Compound & Symmetry & Case & Method & Remark & Result \\
\hline
(11$\bar{2}$0) Hf$_4$ZnInC$_2$ surface & P$\bar{6}$m2 & 4.9 Å thick film & DFT-PBEsol & - & workfunction 3.62 eV \\
Mn2FeAl3 & P4/mmm & Ga substituting for Al (13-fold site), 1 in 12 & HISS & - & electronic DOS in a window of about ±0.4 eV centered on the Fermi energy 0.277 states/eV per atom; spin polarization near E$_F$ -45.05 %; total spin moment m$_s$ of the cell 32.48 μB; largest on-site spin moment 3.908 μB \\
Ga$_4$Al$_3$N$_7$ & Cm & In dopant on a Ga site (In$_\text{Ga}$) (site 4 of 4), 1 in every 8 substituted & evGW0@PBEsol & - & calculated largest eigenvalue gap in the neighborhood of the Fermi level 3.762 eV; calculated gap between the highest occupied and lowest unoccupied levels 3.762 eV \\
(100) Ca$_6$Mg$_5$Al surface & Immm & 8.2 Å thick film & DFT-HSE06 & doubtful: it includes the strain energy of another functional's geometry & surface formation energy 0.63 J m-2 \\
IrPt$_2$ & - & (10$\bar{1}$0) slab, around 12 Å thick, {211} surface in the parent cubic setting, substitutional Ni on the outermost Pt sites & DFT-HSE06 & doubtful & workfunction 4.77 eV \\
(100) TiNi$_8$ surface & I4/mmm & 14.9 Å thick film & DFT-PBEsol & - & net magnetic moment μ 0.29 Bohr magnetons per atom \\
TaMo$_3$Ir$_8$Co$_4$ & Cm & - & BLYP & doubtful: it includes the strain energy of another functional's geometry & ΔE$_f$ -0.25 eV/atom \\
YCuBi2 & P4/nmm & (100) surface, 6.7 Å film & r²SCAN+D3(BJ) & - & surface formation energy 0.93 J m-2 \\